Simulation summary

We ran r2SCAN+rVV10 on a single W adatom on the Ta_0.75Cu_0.25 top layer of Ta(110) (remark: the added element's arrangement is assumed) and found that its distance to the closest Cu atom at the energetically most favorable site is 2.46 Å, its adatom height at the lowest-energy site, relative to the outermost atom of the clean surface is 1.33 Å, its Bader charge q in the most favorable site is -0.53 e and its adatom local spin magnetic moment, magnitude, by Hirshfeld analysis at the energetically most favorable site is 0.00 Bohr magnetons.
We ran HSE06 ΔSCF on r2SCAN geometries on Mg incorporated on the Ti sublattice next to Y incorporated on the Ti sublattice in anatase titania (charge -1, atom: Mg with 6 O at 1.91 to 2.10 Å, part of the defect) (remark: such values missed their lab check, which had only other elements; the frozen core may make Mg's shifts 10 to 20% too large) and found that its ΔEB(Mg 2p) relative to Mg_Ti (q = -2) is 0.20 eV.
We ran DD-PBE0 on one Cl atom replacing one O atom in amorphous In-Zn oxide (In:Zn atomic ratio 2:1) (n-type limit (EF at the CBM), ½Cl₂ and ½O₂ reservoirs, O site with pre-defect bonds to In of 2.05, 2.10, 2.20 and 2.34 Å) (remark: a learned potential made the glass; not checked against measurements; one site in one model) and found that its formation energy at charge +1 is 1.17 eV.
We ran G0W0@ωB97X-D3(BJ)//ωB97X-D3(BJ) on gaseous CHCl (name: chloromethylene) (remark: not checked against measurements; a ground state's spin is unsure) and found that its negative of the energy of occupied level 5 relative to vacuum, counted from the highest, degenerate levels grouped is 21.0 eV and its negative of the energy of occupied level 6 relative to vacuum, counted from the highest, degenerate levels grouped is 27.8 eV.
We ran r2SCAN ΔSCF on a Ta atom (bonded to 1 O at 2.08 Å, 5 N at 2.23 to 2.39 Å and 1 Ta at 2.75 Å; 2.9 Å from the defect's centre; in the electrode's outer plane) at H on O's site (1.9 Å into the amorphous HfO2 from the electrode's outer plane) in a stack of TaN(001)/a-HfO₂/TaN(001) stack with 4.8 extra O atoms per nm² (remark: atoms' shifts narrowly missed their lab check; one small model of the interface; the stack has a lower, rebuilt form; includes a wider rearrangement of the stack; atoms move off their sites) and found that its Ta 4f BE shift vs. TaF₅(g) (solid from EF, gas from E_vac) is -11.97 eV and its Ta 4f core-level shift relative to the mean binding energy inside the defect-free electrode is -0.11 eV.
When O interstitial near the amorphous Al₂O₃/amorphous In₃GaZn₂O₈ interface (at a depth of 5.0 Å in amorphous Al₂O₃ from interface 2, bonded to 2 Al + 1 O for q = 0 and to 3 Al for q = -2) is calculated with TASK (remark: one site in one model; its depth differs with its charge; the same calculation in HSE06 missed its lab check), the thermodynamic transition level ε(0/-2) relative to the valence band maximum of amorphous In₃GaZn₂O₈ is 0.52 eV.
We ran rev-vdW-DF2 on the band of the C-O stretch of CO bonded to Ru (the higher in wavenumber of 2 such; one mode per cell) at the reacting site after the step O-H* + RuCpEt(CO)2 → O-Ru(C5H5)(CO)2* + C2H6 on α-cristobalite SiO2(101) with 4.9 single silanols per nm² (1.6 nm² cell) (remark: the product may have lower forms) and found that its average bond length for the stretching mode is 1.157 Å.
When Er-doped polar orthorhombic Hf₀.₅Zr₀.₅O₂ (Pca2₁) with Er on 6.25% of cation sites and charge-compensating vacancies on 1.56% of O sites (film constrained in plane to the (111) net of the polar phase, biaxially strained by -2%, own lowest-energy orientation, alloy modeled by one Hf₁₅Zr₁₅Er₂O₆₃ SQS) is calculated with r2SCAN+rVV10 (remark: not checked against measurements; 4f levels left out), the calculated E_gap (counting any defect levels) is 3.8 eV.